Computed values

Task: estimate the HSE06 + spin-orbit coupling result for GaSb/AlAsSb (81.25% Sb), (001) orientation, at the in-plane lattice constant of GaSb.
Answer: conduction-band offset (AlAs0.1875Sb0.8125 minus GaSb) 0.316 eV, valence-band offset (GaSb minus AlAs0.1875Sb0.8125) 0.535 eV, calculated bandgap of GaSb 0.589 eV and calculated bandgap of AlAs0.1875Sb0.8125 1.441 eV

Q: What does HSE06 + spin-orbit coupling give for Hg0.375Cd0.125Mg0.5S/GaPSb (25% Sb), (110) orientation, at the in-plane lattice constant of MgS0.875Se0.125 (remark: this method failed a lab check: barrier for electrons)?
A: The conduction-band offset (GaP0.75Sb0.25 minus Hg0.375Cd0.125Mg0.5S) is 0.701 eV.